| compound | space group | case | lab value | theory | remark | result |
|---|---|---|---|---|---|---|
| ordered W0.5Mo0.5 | Cmmm | (010) facet, 11.1-Å-thick slab | - | DFT (PBE) | doubtful: it includes the strain energy of another functional's geometry | surface energy γ 3.10 J m-2 |
| Bi2 In1 Tl1 | Pmma | substitutional Mg on the In site (MgIn), Mg doping level: 12.5% | - | DFT (PBE) | doubtful: the cells may differ in a second way, such as a distortion that only some of them made, so their differences needn't come from the stated change | D(E) averaged from about 0.4 eV below to about 0.4 eV above E_F 0.460 states/eV per atom |
| Al3 As2 Sb1 | I-4m2 | - | - | DFT (LDA) | - | hole effective mass m_h* harmonically averaged over directions 0.218 m0 |
| Al4 Cu1 Ru1 | R-3m | substitutional In on the Al site (InAl) (10-fold site), 1 of 16 replaced | - | PET-OMAD-S (machine-learned potential) | - | substitutional energy 0.71 eV |
| Al1 Ga1 In1 P3 | P3m1 | - | - | DFT (PBE) | doubtful | static ε_r 12.7 |
| tetragonal FeTe | P4/nmm | - | - | PBE+D3(BJ) | - | magnetic moment per atom 1.00 Bohr magnetons per atom |
| WZ GaAs | - | (10-10) facet, 10.3-Å-thick slab | GaAs (F-43m): surface energy = 0.76 J/m² ((110) face, fracture surface energy) | DFT (LDA) | - | surface energy γ 0.68 J m-2 |
| ZrTi2SnTe8 | P2/m | neutral Te-on-Ti antisite, 24-atom cell | - | PBE+D3(BJ) | - | average nearest-neighbor outward relaxation at the defect site 0.204 Å; displacement d_max of the most displaced host atom 0.241 Å |